First-principles data

At the an index that was given by hand level, Co9MnVW (R3m) (gap: HSE06) (remark: with an index that was given by hand) shows a mask's difference in best focus between two pitches of 10.2 nm, a thickness for an optical density of 3 at 193 nm of 79 nm, a contrast of the mask's dense lines of 96.0 %, a film's refractive index n at 193 nm of 1.24 and a film's extinction coefficient k at 193 nm of 1.40.
At the DFT-r2SCAN level, F6NiRb2 (Fm-3m) shows an energy of formation of -2.50 eV per atom.
At the DFT-r2SCAN level, Ta6Co16Si7 (Fm-3m) (remark: the magnetic order is undecided) shows a net moment of 0.00 μB per atom.
According to DFT-r2SCAN, Mn6Fe2Co (Amm2) has a density of 7.15 g/cm³, an energy above competing phases of 65 meV/atom, a cohesive energy of 3.72 eV/atom and a states at Fermi level of 0.60 per eV per atom.
According to r2SCAN+rVV10, with independent particles, BiSmSn (Cmcm) has a film's extinction coefficient k at 193 nm of 2.36 and a film's refractive index n at 193 nm of 1.12.
At the DFT-HSE06 level, ordered GeTe0.25Se0.75 (Pmn2_1) shows a computed least direct gap of 0.94 eV and a computed band gap with spin-orbit coupling of 0.82 eV.
According to DFT-r2SCAN, the (112) surface of Cu3Nb2O8 (P-1) has a surface energy of 0.78 J/m².
In the lab, Li2SnSe3 (monoclinic) shows a density of 4.078 g/cm³ (single crystal, calculated from X-ray cell). At the DFT-r2SCAN level, Li2SnSe3 (Cc) shows a density of 3.97 g/cm³, an energy above competing phases of -17 meV/atom and a cohesive energy of 3.29 eV/atom.
At the DFT-r2SCAN level, Bi3O2Sr7 (I4/mmm) shows a ratio of the second-greatest to the greatest of the three principal plasma energies of 1, a share of sunlight that a flat surface absorbs of 72 %, a transmittance of daylight through a film 10 nm thick of 69 %, a plasmonic quality −ε1/ε2 at 633 nm of 0.00, a reflectance at 633 nm of 22 % and a contrast of the reflectance between polarisations at 633 nm of 1 points.
At the DFT-r2SCAN level, CrTe4V2 (Cm) shows a width of the hyperbolic range of photon energy of 0.00 eV, a chroma C* of 3, a lightness L* of 65, a redness a* of -1, a yellowness b* of -3 and a least plasma energy over polarisations of 1.06 eV.
At the Eliashberg theory (on r2SCAN's linear response, with PBEsol's spin-orbit correction) level, Lu5Si3 (P6_3/mcm) shows a Sommerfeld coefficient γ in r2SCAN, with any correction for spin-orbit coupling of 11.10 mJ/(mol K²), a superconducting temperature by anisotropic Eliashberg theory in r2SCAN, with any correction for spin-orbit coupling of 0.0 K, an electron-phonon coupling λ of 0.27, a superconducting temperature by isotropic Eliashberg theory in r2SCAN, with any correction for spin-orbit coupling of 0.0 K, a product of λ and the phonons' mean square energy in r2SCAN, with any correction for spin-orbit coupling of 101 meV² and a logarithmic mean energy of the phonons that couple of 13.1 meV.
At the r2SCAN, for the best-conducting or the mean polarisation level, Fe6RhSi (P4/mmm) (remark: above a zero of ε1 at 7.10 eV that is too damped to count) shows an energy of the lowest plasmon for the best-conducting or the mean polarisation of 16.76 eV.
At the r2SCAN+rVV10 level, SrLaTe2 (R-3m) shows a net moment of 0.00 μB per atom.
According to DFT-r2SCAN, Sr2Zn5Al5 (Pmmm) has a bulk modulus of 65 GPa.
At the Meep, on r2SCAN level, GaNi2 (P6_3/mmc) shows a wire-grid extinction ratio at 365 nm of 20.6 dB and a wire-grid transmittance at 365 nm of 65 %.
At the DFT-r2SCAN level, MgZrNb2O8 (P2) (temperature: 300) shows a lattice thermal conductivity along c at 300 K by the Boltzmann equation in r2SCAN of 5.79 W/(m K).